Simulation summary

aqueous cleavage of the Si-Si bond of SiH(NH2)2-SiH3 (a cluster model of silicon-rich nitride) by OH⁻, associative attack at 1 molar etchant, with 3 more water molecules included explicitly
functional: ωB97M-V/SMD//B3LYP-D4
remark: this method missed its lab check
gas-phase electronic term ΔE‡_gas of the Gibbs energy of activation at 25 °C: -80.3 kJ mol⁻¹
implicit solvation term in ΔG‡ (25 °C): 57.0 kJ mol⁻¹
zero-point energy contribution to the Gibbs free energy of activation at 25 °C: 11.5 kJ mol⁻¹
thermal enthalpy part of the Gibbs energy barrier at 25 °C: -3.2 kJ mol⁻¹
contribution of the entropy of activation to ΔG‡ at 25 °C (−TΔS‡): 59.0 kJ mol⁻¹

the aqueous cleavage of the Si-O bond of Si(OH)3-OGa(OH)2(H2O) (a cluster model of a silicate of Ga) by acid hydrolysis with H3O⁺, 3 further explicit waters, etchant at 1 mol/L, associative path
functional: ωB97M-V/SMD//B3LYP-D4
remark: this method missed its lab check; the metal has fewer neighbors than in many solids, so may react far more easily than its film; the metal may hold too few waters; forms with a further bridge, which can be much lower, were left out
gas-phase electronic term ΔE‡_gas of the Gibbs energy of activation at 25 °C: 55.4 kJ mol⁻¹
implicit solvation term in ΔG‡ (25 °C): 11.8 kJ mol⁻¹
zero-point energy contribution to the Gibbs free energy of activation at 25 °C: -8.0 kJ mol⁻¹
thermal enthalpy part of the Gibbs energy barrier at 25 °C: -3.3 kJ mol⁻¹
contribution of the entropy of activation to ΔG‡ at 25 °C (−TΔS‡): 6.1 kJ mol⁻¹